Calculated properties

Within revPBE, ordered In₀.₅Ga₀.₅As₀.₅Sb₀.₅ [R3m] (+3.6% biaxial strain in the (0001) plane) is found to have a density of states within about 0.2 eV of the Fermi level of 0.110 states/eV per atom, an energy relative to the unstrained cell of 20.56 meV/atom and a mean in-plane stress, positive in tension of 2.633 GPa.

Within LDA, LiS₆Ti₃ [P-3m1] is found to have a density of states within about 0.2 eV of the Fermi level of 0.359 states/eV per atom.